First-principles data

Cl diffusing interstitially in Nb (Im-3m) was studied in RPBE on rescaled r2SCAN geometries (remark: not checked against measurements), where its migration barrier for diffusion in three dimensions (without zero-point energy) equals 0.96 eV and its migration barrier for diffusion in three dimensions (with zero-point energy from r2SCAN) equals 0.94 eV. Ar diffusing interstitially in Ti2AlC (titanium aluminum carbide) (P63/mmc) (path involves Al kick-out, forming Ar_Al) was studied in r2SCAN meta-GGA (remark: not checked against measurements; one hop wasn't confirmed by a DFT saddle, so a barrier may be higher; a lower path may have been missed), where its migration barrier for diffusion in three dimensions (without zero-point energy) equals 6.04 eV and its migration barrier for diffusion in three dimensions (with zero-point energy) equals 6.05 eV. Within PBEsol on rescaled r2SCAN geometries, F diffusing interstitially in ZrC (zirconium carbide) (Fm-3m) (at the energy minimum F displaces one C atom and sits on its lattice site) (remark: not checked against measurements; reaching this path from the most stable site may cost more) is found to have a migration barrier for diffusion in three dimensions (without zero-point energy) of 3.35 eV and a migration barrier for diffusion in three dimensions (with zero-point energy from r2SCAN) of 3.37 eV. Br diffusing interstitially in Ru2Al3 intermetallic (I4/mmm) was studied in r2SCAN meta-GGA (remark: not checked against measurements; the small cell strains the interstitial, raising its energy; the small cell strains the saddle, raising its energy; reaching this path from the most stable site may cost more), where its migration barrier for diffusion in three dimensions (without zero-point energy) equals 3.19 eV and its migration barrier for diffusion in three dimensions (with zero-point energy) equals 3.18 eV. Within r2SCAN meta-GGA, P diffusing interstitially in Pt (Fm-3m) (remark: not checked against measurements; run without spin, though r2SCAN would give the crystal moments; the small cell strains the saddle, raising its energy) is found to have a migration barrier for diffusion in three dimensions (without zero-point energy) of 1.12 eV and a migration barrier for diffusion in three dimensions (with zero-point energy) of 1.11 eV. Within r2SCAN meta-GGA, P diffusing interstitially in TiAlN2 (titanium aluminum nitride) (I41/amd) (at the energy minimum P displaces one N atom and sits on its lattice site) (remark: not checked against measurements; the small cell strains the interstitial, raising its energy; the small cell strains the saddle, raising its energy) is found to have a migration barrier for diffusion in three dimensions (without zero-point energy) of 2.35 eV and a migration barrier for diffusion in three dimensions (with zero-point energy) of 2.34 eV. N diffusing interstitially in WSi2 (tungsten silicide) (I4/mmm) was studied in PBEsol on rescaled r2SCAN geometries (remark: not checked against measurements), where its migration barrier for diffusion in three dimensions (without zero-point energy) equals 1.69 eV and its migration barrier for diffusion in three dimensions (with zero-point energy from r2SCAN) equals 1.64 eV. Cl migration by the interstitial mechanism in CoSi (P213) was studied in r2SCAN+rVV10 on rescaled r2SCAN geometries (remark: not checked against measurements; the small cell strains the interstitial, raising its energy; the small cell strains the saddle, raising its energy; an unconverged hop may be higher; a lower path may have been missed), where its migration barrier for diffusion in three dimensions (without zero-point energy) equals 0.69 eV and its migration barrier for diffusion in three dimensions (with zero-point energy from r2SCAN) equals 0.68 eV. Within r2SCAN meta-GGA, C migration by the interstitial mechanism in Ag (Fm-3m) (remark: this method missed its lab check on diffusivities) is found to have a migration barrier for diffusion in three dimensions (without zero-point energy) of 0.87 eV and a migration barrier for diffusion in three dimensions (with zero-point energy) of 0.85 eV. S diffusing interstitially in Ni2Al3 intermetallic (P-3m1) (at the energy minimum S displaces one Ni atom and sits on its lattice site) was studied in r2SCAN+rVV10 on rescaled r2SCAN geometries (remark: not checked against measurements; the lowest interstitial has a host atom off its site, which may take a high barrier to reach; in the undisturbed crystal it would dissolve less, bind to vacancies more strongly and perhaps move faster; reaching this path from the most stable site may cost more), where its migration barrier for diffusion in three dimensions (without zero-point energy) equals 2.92 eV and its migration barrier for diffusion in three dimensions (with zero-point energy from r2SCAN) equals 2.92 eV. He migration by the interstitial mechanism in CoSi2 (Fm-3m) (on the way He takes a site of Co and pushes that atom out) was studied in RPBE on rescaled r2SCAN geometries (remark: not checked against measurements), where its migration barrier for diffusion in three dimensions (without zero-point energy) equals 2.22 eV and its migration barrier for diffusion in three dimensions (with zero-point energy from r2SCAN) equals 2.21 eV. Within RPBE on rescaled r2SCAN geometries, He diffusing interstitially in NiAl intermetallic (Pm-3m) (remark: not checked against measurements) is found to have a migration barrier for diffusion in three dimensions (without zero-point energy) of 0.05 eV and a migration barrier for diffusion in three dimensions (with zero-point energy from r2SCAN) of 0.02 eV.